DFT results

Formula	Space group	Theory	Result
Mg3RhIn	#12	r2SCAN	width of hyperbolic range 0.00 eV; mean interband ε2 from 800 to 2500 nm 37
K3TcO4	Pmn21	r2SCAN	hole mass (along a) 4.8 m_e; hole mass (along c) 4.9 m_e; hole mass (along b) 9.5 m_e
huntite-type YAl3(BO3)4	-	r2SCAN	electron mass (in the ab plane) 9.5 m_e; electron mass (along c) 1.9 m_e
CuAg8In2	#12	r2SCAN	mean interband ε2 from 800 to 2500 nm 31
RbKH2Cl4	I422	r2SCAN	electrons per atom (filled shells, Cl 3p) 5.6; band centre from the valence band top (filled shells, Cl 3p) -0.87 eV
LaCo2Si	#63	r2SCAN	field gradient Vzz (La) 3.58 ×10²¹ V/m²; field gradient's asymmetry (La) 0.93; quadrupole coupling size (La) 17.8 MHz; highest NQR line (La) 3.47 MHz; field gradient Vzz (Si) 0.66 ×10²¹ V/m²; field gradient's asymmetry (Si) 0.11
Cu3NiS4	#121	r2SCAN	unscreened plasma energy of free electrons 4.03 eV; least unscreened plasma energy over polarisations 3.95 eV; lowest plasmon 3.28 eV; width of clear window above plasmon 0.00 eV; plasmonic quality −ε1/ε2 at 633 nm 2.4; sunlight absorbed by an opaque piece 33 %
BaCaSn2Cl8	#2	r²SCAN+rVV10	volume 31 Å³ per atom
ZrTiCSb	P-3m1	r2SCAN	mean Bader basin volume (Zr) 13.6 Å³; mean Bader basin volume (Ti) 9.9 Å³; mean Bader basin volume (C) 14.8 Å³; mean Bader basin volume (Sb) 27.4 Å³
Ta2CTe2	#166	r²SCAN+rVV10	colour CIELAB (L*) 67; colour CIELAB (a*) 9; colour CIELAB (b*) -10; colour CIELAB (C*) 13
NiAgZn4	#12	r2SCAN	mean Bader basin volume (Ni) 12.9 Å³; mean Bader basin volume (Ag) 17.3 Å³; mean Bader basin volume (Zn) 13.0 Å³
TlInGa2Cl8	#147	r²SCAN+rVV10	nearest neighbours (Ga–Cl) 2.18 Å; nearest neighbours (In–Cl) 3.15 Å; nearest neighbours (Tl–Cl) 3.59 Å